DFT results

Formula, Symmetry, System, Theory, Result
CuInₓGa₁₋ₓSe₂ (x = 0.75), "I4̄2d, #122", random alloy, DFT-r2SCAN, energy of mixing 3.7 meV/atom; regular solution parameter Ω 0.080 eV per shared site; crystal density 5.66 g/cm^3; relative volume of mixing ΔV_mix/V_Vegard 0.0 %
monoclinic C₁₄H₁₄MnN₂O₅S₂, "C2/c, #15", -, r2SCAN+rVV10, net magnetic moment of the monolayer 5 μB per formula unit; out-of-plane distance between a layer's outermost nuclei 8.60 angstrom; bulk interlayer spacing 7.71 angstrom; minimum interlayer atom–atom distance 2.15 angstrom